First-principles data

- free-standing (111) slab of monoclinic (P21/c) ZrO₂ with 5 cation layers, H₂O coverage of 1 per 49 Å² on each side: LDA on r2SCAN+rVV10 geometries (remark: the same calculation in r2SCAN+rVV10 missed its lab check) surface energy σ (mean of both faces, relative to the crystal and free H2O at 0 K) 0.88 J/m^2, ΔE_ads per H₂O vs. the bare slab (exothermic if negative) -1.981 eV
- a free-standing (110) film of 10 cation layers cut from polar orthorhombic (Pca21) Hf0.5Zr0.5O2, polar axis c, Hf and Zr in alternate planes, bare: PBEsol on r2SCAN+rVV10 geometries (remark: not checked against measurements) surface energy σ (mean of both faces) 1.59 J/m^2, energy with respect to the bulk monoclinic (P21/c) phase 422.0 meV per cation, total energy of the corresponding bulk phase relative to the bulk m-phase (P21/c) 55.8 meV per cation, absolute vacuum-level difference between the two surfaces 0.01 eV
- free-standing (1̄01) slab of monoclinic (P21/c) HfO₂ with 8 cation layers, bare slab subjected to a biaxial strain of +1.5%: LDA on r2SCAN+rVV10 geometries (remark: not checked against measurements) surface energy σ (mean of both faces, relative to the equally strained crystal) 1.57 J/m^2, energy relative to the unstrained bulk monoclinic (P21/c) phase 477.0 meV per cation, E_bulk(parent crystal, same strain) − E_bulk(monoclinic P21/c, unstrained) 38.3 meV per cation, absolute vacuum-level difference between the two surfaces 0.00 eV